Simulation summary

Compound, Symmetry, Case, expt., Theory, Intraband plasma frequency [eV]
half-Heusler VCoSb, -, -, -, "r2SCAN, from the optical spectrum", 1.87
Nd5CuBi3, "P63/mcm, No. 193", -, -, "r2SCAN, from the optical spectrum", 2.86
Sn4Se4I, "I4/m, No. 87", -, -, "r2SCAN+rVV10, from the optical spectrum", 3.03
Ca3Au4, R-3, -, -, "r2SCAN+rVV10, from the optical spectrum", 3.54
Ba4Te2I3, "P-3m1, No. 164", -, -, "r2SCAN, from the optical spectrum", 1.92
Cu8Ge, I4/mmm, -, -, "r2SCAN, from the optical spectrum", 7.22
InNb2S4, "Imm2, No. 44", "wavelength: 1240, thickness: 10", -, "r2SCAN, from the optical spectrum", 2.26
orthorhombic Ni2Si, -, -, plasma energy 2.4 eV (optical), "r2SCAN, from the optical spectrum", 4.42
Ho10In3Bi3, "P-62m, No. 189", -, -, "r2SCAN+rVV10, from the optical spectrum", 1.58
Tm6Ni2Ga, Immm, -, -, "r2SCAN, from the optical spectrum", 1.81
CuGa2Te4, "I-42m, No. 121", -, -, "r2SCAN+rVV10, from the optical spectrum", 2.94
TaMoSe4, "P-6m2, No. 187", -, -, "r2SCAN, from the optical spectrum", 2.04